{"formula": "Li2NbO6Ta", "sg": "R3", "xc": "PBE", "volume [Å³ per atom]": 12}